{"compound": "MoPt7Rh4", "space_group": "#2", "method": "r²SCAN", "N(EF) with SOC [per eV per atom]": 1.26}
{"compound": "KOs2O6", "space_group": "P-1", "method": "r²SCAN", "N(EF) with SOC [per eV per atom]": 0.30, "cohesive energy with SOC [eV per atom]": 5.06}
{"compound": "Ag4SnZn5", "space_group": "#71", "method": "r²SCAN", "N(EF) with SOC [per eV per atom]": 0.28}
{"compound": "In3Ir", "space_group": "#62", "method": "r²SCAN", "N(EF) with SOC [per eV per atom]": 0.36}
{"compound": "PbS8Zr4", "space_group": "#166", "method": "r2SCAN+rVV10", "N(EF) with SOC [per eV per atom]": 0.42}
{"compound": "Al4Au3Ca2Pd", "space_group": "#115", "method": "r²SCAN", "N(EF) with SOC [per eV per atom]": 0.46}
{"compound": "Ag2Te3", "space_group": "#71", "method": "r2SCAN+rVV10", "N(EF) with SOC [per eV per atom]": 0.26}
{"compound": "Ag6AuBi", "space_group": "#187", "method": "r²SCAN", "N(EF) with SOC [per eV per atom]": 0.23}
{"compound": "B2 HgNd", "method": "r²SCAN", "remark": "4f levels left out", "N(EF) with SOC [per eV per atom]": 1.09}
{"compound": "In7Sn4Sr", "space_group": "#2", "method": "r²SCAN", "N(EF) with SOC [per eV per atom]": 0.37}
{"compound": "Ca3Hg", "space_group": "#62", "method": "r²SCAN", "N(EF) with SOC [per eV per atom]": 0.90}
{"compound": "Ni2SbSnTi2", "space_group": "#160", "method": "r²SCAN", "N(EF) with SOC [per eV per atom]": 0.57}
{"compound": "LiSe4TiU", "space_group": "#74", "method": "r²SCAN", "N(EF) with SOC [per eV per atom]": 0.39}
{"compound": "AsBiPt", "space_group": "#198", "method": "r²SCAN", "N(EF) with SOC [per eV per atom]": 0.10}
{"compound": "Co5IrTe12", "space_group": "C2/m", "method": "r2SCAN+rVV10", "N(EF) with SOC [per eV per atom]": 0.46}
{"compound": "Ni5PtTi2", "space_group": "#55", "method": "r²SCAN", "N(EF) with SOC [per eV per atom]": 0.16, "cohesive energy with SOC [eV per atom]": 5.21}